fcc Cu Σ17(410)[001] STGB with a solute B atom, 0.79 nm² per solute atom
functional: RPBE
remark: the same calculation in r2SCAN missed its lab check
solute trapping energy at the most stable trap site relative to an interstitial site in bulk Cu, negative if trapped: -1.23 eV

C at the coincidence interface of Cu(111) with two sheets of 2H-MoS2, area per solute 1.04 nm², supercell with 19:12 surface cells, rotation angle 6.6°, in-plane strains in MoS2 of -0.2% and -0.2%
functional: r2SCAN+rVV10
remark: not checked against measurements; an idealized interface, with no sites tried inside the MoS2
solute trapping energy at the most stable trap site relative to an interstitial site in bulk Cu, negative if trapped: -0.23 eV

interfacial O at coincident Cu(001)/TiN(001), substitutional solute on the Cu sublattice at 0.8 Å from the interfacial plane, 0.83 nm² per solute, 13:9 supercell matching, rotation 33.7°, in-plane strain in TiN of 1.5% and 1.5%
functional: r2SCAN
remark: not checked against measurements; an idealized interface, with no sites tried inside the TiN; may depend strongly on the coverage
energy change on moving the solute from an interstitial site in bulk Cu to the segregation site: -2.01 eV